formula & case & method & remark & thermochemical threshold energy at 0 K [eV] \\
\hline
OH⁻ formation from gaseous Ge(OH)$_{3}$ by electron-induced ion-pair dissociation, leaving Ge(OH)$_{2}$⁺ & - & B2GP-PLYP-D3(BJ)//ωB97X-D3(BJ) & not checked against measurements & 10.01 \\
gas-phase dissociative ionization e⁻ + Te(iPr)F → Te(iPr)⁺ + F + 2 e⁻ & - & r2SCAN-D4//ωB97X-D3(BJ) & not checked against measurements & 11.60 \\
electron-attachment-induced dissociation of gaseous TaF$_{5}$(py) into TaF$_{4}$(py) and a free F⁻ ion & py: pyridine & r2SCAN-D4//ωB97X-D3(BJ) & not checked against measurements & 3.08 \\
gas-phase dissociative electron attachment e⁻ + GeH3(NHMe) → GeH2(NHMe) + H⁻ & - & PBE0-D3(BJ)//ωB97X-D3(BJ) & not checked against measurements & 2.66 \\
the gas-phase dissociative ionization e⁻ + MoO2H → Mo(O)H⁺ + O + 2 e⁻ & - & ωB97M-V//ωB97X-D3(BJ) & not checked against measurements & 14.14 \\
the gas-phase ion-pair formation e⁻ + Si(NMe2)2 → Si(NMe2)⁺ + NMe2⁻ + e⁻ & - & B2GP-PLYP-D3(BJ)//ωB97X-D3(BJ) & not checked against measurements & 9.41 \\
gas-phase electron-impact dissociative ionization CHFCl + e⁻ → F⁺ + CHCl + 2e⁻ & - & ωB97M-V//ωB97X-D3(BJ) & not checked against measurements; a ground state's spin is unsure & 22.23 \\
Cl-atom loss on electron ionization of gaseous ZrCl(NH$_{2}$) (products: Zr(NH$_{2}$)⁺ + Cl + 2 e⁻) & - & PBE0-D3(BJ)//ωB97X-D3(BJ) & not checked against measurements; a ground state's spin is unsure & 11.23 \\
gas-phase dipolar dissociation e⁻ + SnCl$_{4}$(NH$_{3}$) → SnCl$_{4}$⁻ + NH$_{3}$⁺ + e⁻ & - & PBE0-D3(BJ)//ωB97X-D3(BJ) & not checked against measurements & 8.14 \\
the gas-phase dissociative ionization e⁻ + MgCp(SMe) → MgCp + SMe⁺ + 2 e⁻ & - & r2SCAN-D4//ωB97X-D3(BJ) & not checked against measurements & 12.19 \\
gas-phase dissociative ionization e⁻ + AlMe(NEt2) → AlMe + NEt2⁺ (rearranged) + 2 e⁻ & - & ωB97M-V//ωB97X-D3(BJ) & not checked against measurements & 7.25 \\
Cl⁺ fragment ion production via e⁻ + IrCl2Br2 → IrClBr2 + Cl⁺ + 2e⁻ in the gas phase & - & r2SCAN-D4//ωB97X-D3(BJ) & not checked against measurements; a ground state's spin is unsure & 15.46 \\
the gas-phase dissociative ionization e⁻ + RhCl(CO)3 → Rh(CO)3⁺ + Cl + 2 e⁻ & - & B2GP-PLYP-D3(BJ)//ωB97X-D3(BJ) & not checked against measurements & 11.21 \\
electron-attachment-induced fragmentation of vapor-phase FeOF into FeF⁻ and neutral O & - & ωB97M-V//ωB97X-D3(BJ) & not checked against measurements; unsure, as CCSD(T) disagrees; a ground state's spin is unsure & 2.70 \\
electron-attachment-induced fragmentation of vapor-phase MoO$_{2}$F into MoO$_{2}$⁻ and neutral F & - & CCSD(T)//ωB97X-D3(BJ) & not checked against measurements; some of this molecule's thresholds have a large triples correction & 3.84 \\
electron-attachment-induced fragmentation of vapor-phase ZrF$_{2}$(OH)$_{2}$ into ZrF(OH)$_{2}$⁻ and neutral F & - & r2SCAN-D4//ωB97X-D3(BJ) & not checked against measurements & 6.31 \\
the gas-phase dissociative electron attachment e⁻ + InMe3(OMe2) → InMe3⁻ + Me2O & - & PBE0-D3(BJ)//ωB97X-D3(BJ) & not checked against measurements & 0.23 \\
F-atom loss on electron ionization of gaseous LuF$_{2}$ (products: LuF⁺ + F + 2 e⁻) & - & PBE0-D3(BJ)//ωB97X-D3(BJ) & not checked against measurements & 12.84 \\
the gas-phase dissociative ionization e⁻ + TiF(OH)3 → TiF(OH)2⁺ + OH + 2 e⁻ & - & CCSD(T)//ωB97X-D3(BJ) & not checked against measurements & 12.56 \\
gas-phase dissociative ionization e⁻ + GeH2(PMe3) → GeH2⁺ (as loosely held pieces) + PMe3 + 2 e⁻ & - & ωB97M-V//ωB97X-D3(BJ) & not checked against measurements & 10.11 \\
the gas-phase dissociative ionization e⁻ + GaCl2(OH) → GaCl2⁺ + OH + 2 e⁻ & - & r2SCAN-D4//ωB97X-D3(BJ) & not checked against measurements & 12.35 \\
the gas-phase dissociative electron attachment e⁻ + Zr(NMe2)2(OH)2 → Zr(NMe2)(OH)2⁻ + NMe2 & - & PBE0-D3(BJ)//ωB97X-D3(BJ) & not checked against measurements & 3.38 \\
electron-attachment-induced fragmentation of vapor-phase AlHCl into AlCl⁻ and neutral H & - & PBE0-D3(BJ)//ωB97X-D3(BJ) & not checked against measurements & 1.27 \\
gas-phase dissociative ionization e⁻ + ZnEt(NMe2) → ZnEt⁺ + NMe2 + 2 e⁻ & - & r2SCAN-D4//ωB97X-D3(BJ) & not checked against measurements & 9.78 \\
Hf(SH)$_{2}$⁺ + SH + 2e⁻ channel in electron ionization of gas-phase Hf(SH)$_{3}$ & - & r2SCAN-D4//ωB97X-D3(BJ) & not checked against measurements & 11.00 \\
the gas-phase dissociative ionization e⁻ + MoO2(OMe) → MoO2 + OCH3⁺ (rearranged) + 2 e⁻ & - & CCSD(T)//ωB97X-D3(BJ) & not checked against measurements; some of this molecule's thresholds have a large triples correction & 11.69 \\
gas-phase dissociative electron attachment e⁻ + BCl(OEt) → BCl + OEt⁻ & - & ωB97M-V//ωB97X-D3(BJ) & not checked against measurements & 2.44 \\
the gas-phase dissociative ionization e⁻ + BH2(SMe) → BH2 + SMe⁺ + 2 e⁻ & - & PBE0-D3(BJ)//ωB97X-D3(BJ) & not checked against measurements & 13.83 \\
gas-phase dissociative ionization e⁻ + Mg(NEt2)(OH) → Mg(OH)⁺ + NEt2 + 2 e⁻ & - & ωB97M-V//ωB97X-D3(BJ) & not checked against measurements & 10.37 \\
Cl-atom loss on electron ionization of gaseous BiCl$_{2}$ (products: BiCl⁺ + Cl + 2 e⁻) & - & CCSD(T)//ωB97X-D3(BJ) & not checked against measurements & 10.82 \\
the gas-phase dissociative electron attachment e⁻ + GaHCl → GaH⁻ + Cl & - & ωB97M-V//ωB97X-D3(BJ) & not checked against measurements & 2.82 \\
SH⁻ formation from gaseous SbH$_{2}$(SH) by electron-induced ion-pair dissociation, leaving SbH$_{2}$⁺ & - & CCSD(T)//ωB97X-D3(BJ) & not checked against measurements & 8.81 \\